AlPt12Cr3 (space group P4/mmm, No. 123) by r2SCAN => compression modulus 240 GPa
1T-molybdenum disulfide (space group P-3m1, No. 164) by r²SCAN+D4 => magnetic moment per atom 0.00 μB/atom
Be2Si2AsP3 (space group C2, No. 5) by an optimally tuned hybrid (PBE-based, with a spin-orbit correction) => calculated difference between the minimum direct gap and the fundamental gap with the optimally tuned hybrid functional 0.12 eV
Cr2Co21B6 (space group Fm-3m) by r2SCAN => ρ 8.33 g/cc, energy above the lowest-energy combination of other phases 60 meV per atom, cohesive energy (E_coh) 5.02 eV/atom, N(EF) 0.93 per eV per atom
thorium digermanide (ThGe2) (space group Cmmm, No. 65) by r2SCAN => heat of formation -0.67 eV/atom
Ba4GeAs4 (space group P-43n) by r²SCAN+rVV10 => modulus of rigidity 22 GPa, Young's modulus E 56 GPa
Ru2TiHf (space group P4/mmm, No. 123) by r2SCAN => average volume per atom 15.7 Å³ per atom
GaCd2CuSe4 (space group I-42m, No. 121), start: HSE06 by G0W0@HSE06 => lowest direct QP gap from one-shot GW starting from HSE06 1.29 eV, G0W0 offset of the lowest direct gap above the band gap (HSE06 starting point) 0.00 eV
V2TiN(130) (space group C222_1, No. 20) by r2SCAN => workfunction 3.54 eV
lithium antimonate (LiSbO3) (space group Pnna, No. 52) by r2SCAN (remark: no self-trapped carrier was found) => EST (electron) 0.00 eV, electron self-trapping energy at a metal or metalloid site 0.00 eV
GaCaP(101) (space group Pnma, No. 62) by r2SCAN => workfunction 3.02 eV
Al2Si2O7 (space group C2/c), (11-1) surface by r²SCAN+rVV10 => surface energy per unit area 1.26 J/m²
AuLa4Si5O18 (space group P1, No. 1) by HSE06 => calculated smallest direct gap 2.50 eV
Zr2HfSi2 (space group P4/mbm, No. 127) by r²SCAN+rVV10 => calculated bandgap energy 0.00 eV
WZr7Sr8O24 (space group P-1, No. 2) by r²SCAN0 => heat of formation -3.50 eV/atom
In3PTe3 (space group Pmn2_1, No. 31) by r²SCAN+rVV10 => modulus of rigidity 18 GPa, Young's modulus E 46 GPa
InSr (space group Fdd2, No. 43) by r2SCAN => modulus of rigidity 20 GPa, Young's modulus E 49 GPa
PbBaO2 (space group C2/c, No. 15) by r2SCAN => splitting between the top two valence bands at the VBM 0.54 eV
Pd5Si (space group C2/m, No. 12) by r2SCAN (remark: +0.83 eV and +1.01 eV on other faces) => difference in adsorption energies (H minus S) at the r²SCAN level 1.04 eV
In7Zn8GeP8S8 (space group R3m, No. 160) by B3LYP => ρ 4.13 g/cc, energy above the lowest-energy combination of other phases 87 meV per atom
GaCo3Fe2 (space group P-3m1, No. 164) by r2SCAN => maximum local moment m_max 3.04 μ_B, volume magnetization μ0M 1.71 T, magnitude of the spin polarization at the Fermi level 68 %, E(lowest non-FM order) − E(FM) 107 meV per magnetic atom
InDy2Si2 (space group Pbam, No. 55) by r2SCAN => average energy of a set of vacancies 1.16 eV
Pt6Fe5Ge(011) (space group Immm, No. 71) by r2SCAN => workfunction 4.71 eV
Y10Sb3Te3 (space group P-62m, No. 189) by r²SCAN+rVV10 => modulus of rigidity 39 GPa, Young's modulus E 98 GPa
Al3Fe4 (space group C2/m, No. 12) by r2SCAN => ρ 5.79 g/cc, cohesive energy (E_coh) 4.34 eV/atom
ZnCo2Ge(110) (space group Fm-3m, No. 225) by r2SCAN => workfunction 4.84 eV
Co3Fe4 (space group R-3m, No. 166) by r2SCAN => compression modulus 198 GPa
Ag2TeSe3 (space group Cc), (021) surface by r²SCAN+rVV10 => surface energy per unit area 0.47 J/m²
magnesium tetraboride (MgB4) (space group Pnma, No. 62) by HSE06 => magnetic moment per atom 0.00 μB/atom
C4H6O3 (space group P2_1/c, No. 14) by HSE06 => calculated smallest direct gap 7.93 eV
Ag9GaSe6 (space group P213) by HSE06 => calculated smallest direct gap 0.68 eV, calculated band gap including spin-orbit coupling 0.62 eV
InK3P2 (space group Ibam, No. 72) by HSE06 => calculated bandgap energy 1.51 eV